Compound  Symmetry  Case  Functional  Remark  Result
orthorhombic WVHf  Imma  -  GGA-PBE  -  average DOS within approximately ±0.2 eV of the Fermi level 1.232 states/eV per atom
orthorhombic ordered Sn0.4Si0.1Ge0.5  Imm2  (001) in-plane biaxial strain of +1.5%  LDA  -  average DOS within approximately ±0.2 eV of the Fermi level 0.060 states/eV per atom; energy relative to the unstrained structure 3.670 meV atom⁻¹; mean in-plane stress σ_∥ (positive = tensile) 1.489 GPa
hexagonal ordered Cd0.5Mg0.5Te  P-6m2  -  GGA-PBEsol  -  average DOS within approximately ±0.2 eV of the Fermi level 0.627 states/eV per atom
tetragonal CuS  P42/mmc  +3% strain along the [110] axis, no transverse cell relaxation  GGA-PBEsol  -  average DOS within approximately ±0.2 eV of the Fermi level 0.385 states/eV per atom; average Fermi velocity 6.370 10⁵ m/s; energy relative to the unstrained structure 3.658 meV atom⁻¹; uniaxial stress (tension positive) 2.394 GPa
orthorhombic W3TaN4  Amm2  (001) in-plane biaxial strain of -1%  GGA-PBE  -  average DOS within approximately ±0.2 eV of the Fermi level 0.469 states/eV per atom; energy relative to the unstrained structure 4.953 meV atom⁻¹; mean in-plane stress σ_∥ (positive = tensile) -7.680 GPa
rhombohedral NbSi4C5  R3m  -  GFN1-xTB (tight binding)  -  average DOS within approximately ±0.2 eV of the Fermi level 0.436 states/eV per atom
Ge2SbGaTe5  P3m1  +3% biaxial strain in the (0001) plane  r²SCAN+rVV10  doubtful  average DOS within approximately ±0.2 eV of the Fermi level 0.145 states/eV per atom
IrCo  Pm  -1% biaxial strain in the (010) plane  GGA-PBE  -  average DOS within approximately ±0.2 eV of the Fermi level 1.327 states/eV per atom; spin polarisation of the electronic states near the Fermi level -12.93 %; largest on-site spin moment 1.642 μB; energy relative to the unstrained structure 4.363 meV atom⁻¹; mean in-plane stress σ_∥ (positive = tensile) -5.438 GPa
tetragonal InCuAu2  P4/mmm  (001) in-plane biaxial strain of +3%  GGA-PBE  -  average DOS within approximately ±0.2 eV of the Fermi level 0.292 states/eV per atom; average Fermi velocity 11.61 10⁵ m/s; energy relative to the unstrained structure 4.429 meV atom⁻¹; mean in-plane stress σ_∥ (positive = tensile) 1.141 GPa
hexagonal WC  P63mc  in the WN lattice  PW91  doubtful  average DOS within approximately ±0.2 eV of the Fermi level 0.239 states/eV per atom; average Fermi velocity 3.690 10⁵ m/s
tetragonal SnHfSe4  P4/mmm  -  LDA  -  average DOS within approximately ±0.2 eV of the Fermi level 0.613 states/eV per atom
PtNi3Cu2Al4  P3m1  +1% biaxial strain in the (10-10) plane  PW91  -  average DOS within approximately ±0.2 eV of the Fermi level 0.514 states/eV per atom; energy relative to the unstrained structure 2.043 meV atom⁻¹; mean in-plane stress σ_∥ (positive = tensile) 2.107 GPa